Computed values

1. rhombohedral InGaO<sub>3</sub> (R3c), ε_[0001] = +4.5%, uniaxial: MACE-MPA-0 (machine-learned potential) (remark: without LO-TO splitting) top optical phonon 588 cm⁻¹
2. rhombohedral Y<sub>2</sub>ScGaN<sub>4</sub> (R-3m): PET-OMAD-S (machine-learned potential) (remark: without LO-TO splitting) top optical phonon 613 cm⁻¹
3. rhombohedral CdHgSSe (R3m), -2% (0001) biaxial strain: Stillinger-Weber (force field) (remark: without LO-TO splitting) top optical phonon 351 cm⁻¹
4. rhombohedral ordered SnS<sub>0.5</sub>Se<sub>0.5</sub> (R-3m), lattice fixed to that of Pb<sub>2</sub>SSe: DFT (PBEsol) (remark: without LO-TO splitting) top optical phonon 164 cm⁻¹
5. tetragonal W<sub>3</sub>CrO<sub>12</sub> (P4): PET-OMat-S (machine-learned potential) (remark: without LO-TO splitting) top optical phonon 1002 cm⁻¹
6. rhombohedral LiGaS<sub>2</sub> (R3m): PBEsol+D3 (remark: without LO-TO splitting) top optical phonon 476 cm⁻¹
7. cubic BaSrTi<sub>2</sub>O<sub>6</sub> (Fm-3m): DFT (LDA) (remark: without LO-TO splitting) top optical phonon 805 cm⁻¹
8. Ni6MoSi6 (P6/mmm), +2.4% biaxial strain in the (0001) plane: DFT (PBE) (remark: without LO-TO splitting) top optical phonon 462 cm⁻¹